Simulation summary

A (010) film of WMoSi4 (about 8 Å thick ({001} on the underlying tetragonal axes), with As for the outermost Si) was studied in LDA (VWN) (remark: doubtful), where its average DOS within approximately ±0.2 eV of the Fermi level equals 0.759 states/eV per atom.

Within PBE, a (10-10)-oriented rhombohedral PdFe surface (R-3m) (4.7 Å thick film) is found to have an average DOS within approximately ±0.2 eV of the Fermi level of 0.791 states/eV per atom, a spin polarisation near the Fermi level of -58.63 % and a highest spin magnetic moment among all atomic sites of 3.011 Bohr magnetons.

Within PBEsol, a (100)-oriented tetragonal ZrGeSb surface (P4/nmm) (5.7 Å thick film) (remark: doubtful) is found to have an average DOS within approximately ±0.2 eV of the Fermi level of 0.696 states/eV per atom.

a (010)-oriented orthorhombic Ag₂W₃ surface (Fmmm) (6.7 Å thick film) was studied in AM05, where its average DOS within approximately ±0.2 eV of the Fermi level equals 0.603 states/eV per atom.

a (010)-oriented orthorhombic TiZrSi₄ surface (Amm2) (5.4 Å thick film) was studied in LDA, where its average DOS within approximately ±0.2 eV of the Fermi level equals 0.806 states/eV per atom.

Within r²SCAN, a (111)-oriented vacancy-ordered double perovskite WCs₂Cl₆ surface (12.2 Å thick film) (remark: doubtful: the average over energy may be far from the value at the Fermi level itself, and can even change the other way) is found to have an average DOS within approximately ±0.2 eV of the Fermi level of 1.535 states/eV per atom.

Within r²SCAN, a (010)-oriented orthorhombic MoWGeSi₃ surface (Amm2) (9.2 Å thick film) (remark: doubtful) is found to have an average DOS within approximately ±0.2 eV of the Fermi level of 0.447 states/eV per atom.

Within PBEsol, a (010)-oriented orthorhombic Zr₄HfN₅ surface (Immm) (4.5 Å thick film) (remark: doubtful) is found to have an average DOS within approximately ±0.2 eV of the Fermi level of 0.434 states/eV per atom.

Within PBE, the (11-20) surface of Ti3AlN4 (P3m1) (8.0 Å film) is found to have an average DOS within approximately ±0.2 eV of the Fermi level of 0.408 states/eV per atom.

A (001) film of SnBi (about 10 Å thick, with Al for the outermost Sn) was studied in LDA (remark: doubtful), where its average DOS within approximately ±0.2 eV of the Fermi level equals 0.547 states/eV per atom.

a (001)-oriented orthorhombic PtCeSi₂ surface (Cmcm) (6.4 Å thick film) was studied in PBE, where its average DOS within approximately ±0.2 eV of the Fermi level equals 1.876 states/eV per atom, its spin polarisation near the Fermi level equals 50.08 % and its highest spin magnetic moment among all atomic sites equals 0.665 Bohr magnetons.

a (010)-oriented monoclinic Al₅Cu₄Au surface (Cm) (4.1 Å thick film) was studied in BLYP (remark: doubtful), where its average DOS within approximately ±0.2 eV of the Fermi level equals 0.415 states/eV per atom.

Within AM05, a (110)-oriented monoclinic W₃Nb₂ surface (C2/m) (4.3 Å thick film) is found to have an average DOS within approximately ±0.2 eV of the Fermi level of 1.031 states/eV per atom.

Within PBE, a (111)-oriented cubic AgAl₃ surface (Pm-3m) (18.8 Å thick film) (remark: doubtful) is found to have an average DOS within approximately ±0.2 eV of the Fermi level of 0.408 states/eV per atom.

trigonal CuNiCo (P3m1) was studied in PBEsol, where its average DOS within approximately ±0.2 eV of the Fermi level equals 1.057 states/eV per atom, its mean Fermi velocity ⟨vF⟩ equals 3.024 10⁵ m/s, its spin polarisation near the Fermi level equals -67.08 % and its highest spin magnetic moment among all atomic sites equals 1.585 Bohr magnetons.

orthorhombic VTi₄N₅ (Immm) was studied in LDA, where its average DOS within approximately ±0.2 eV of the Fermi level equals 0.517 states/eV per atom.

B2 AlRu (Pm-3m) was studied in PBE, where its average DOS within approximately ±0.2 eV of the Fermi level equals 0.811 states/eV per atom and its mean Fermi velocity ⟨vF⟩ equals 5.463 10⁵ m/s.

a (11-20)-oriented hexagonal VBC surface (P-6m2) (4.1 Å thick film) was studied in LDA (remark: doubtful), where its average DOS within approximately ±0.2 eV of the Fermi level equals 0.340 states/eV per atom.

Within WC, a (100)-oriented orthorhombic TiWO₄ surface (Pmma) (5.9 Å thick film) is found to have an average DOS within approximately ±0.2 eV of the Fermi level of 0.187 states/eV per atom.

The (110) surface of Pd (Fm-3m) (6.9 Å film) was studied in PBE+rVV10L (remark: doubtful: the average over energy may be far from the value at the Fermi level itself, and can even change the other way), where its average DOS within approximately ±0.2 eV of the Fermi level equals 2.247 states/eV per atom.

a (11-20)-oriented α-MoB₂ surface (P6/mmm) (7.6 Å thick film) was studied in rev-vdW-DF2, where its average DOS within approximately ±0.2 eV of the Fermi level equals 0.646 states/eV per atom.

Within LDA, a thin film exposing the (001) face of CuAg (about 9 Å thick, with indium in place of the outermost silver) is found to have an average DOS within approximately ±0.2 eV of the Fermi level of 0.341 states/eV per atom.

a (110)-oriented cubic PbGe surface (F-43m) (13.6 Å thick film) was studied in LDA (remark: doubtful), where its average DOS within approximately ±0.2 eV of the Fermi level equals 0.242 states/eV per atom.

The (10-10) surface of hcp Al (P63/mmc) (9.8 Å film) was studied in PBEsol, where its average DOS within approximately ±0.2 eV of the Fermi level equals 0.498 states/eV per atom.